Computed values

m-HfO₂, hafnium-site osmium (OsHf), total magnetization (μB): 0 for q = -2, 1 for q = -3 by r2SCAN + one-dimensional multiphonon theory with HSE06 coupling (remark: a lower electronic state was found; one charge is never the lowest (negative U); one vibration describes it poorly; the carrier changes its orbital on the way; the host also self-traps holes; from an extrapolated curve; other routes probably dominate; such values missed their lab check badly, and real capture can be far faster) → σp(T = 300 K) for direct multiphonon capture of a hole at a defect of charge -3 5.5e-24 cm²
zinc-blende Si₀.₅Ge₀.₅, interstitial fluorine atom (Fᵢ), ordered alloy, total magnetic moment 0 μB for q = +1 and 1 μB for q = 0 by HSE06 + one-dimensional multiphonon theory (remark: the same atoms are lower as another defect; one charge is never the lowest (negative U); from an extrapolated curve; near or past the s-wave limit, so it only shows fast capture; such values missed their lab check badly, and real capture can be far faster) → direct MPE electron capture cross section at room temperature (initial charge +1) 5.9e-13 cm², direct MPE electron capture cross section at 150 K (initial charge +1) 1.3e-12 cm², direct MPE electron capture cross section at 450 K (initial charge +1) 3.4e-13 cm², Cn (300 K, direct multiphonon capture, defect charge q = +1 before capture) 1.2e-05 cm³/s, local Arrhenius activation energy of the electron-capture cross-section σn at about 300 K, trap charge +1 before capture -0.03 eV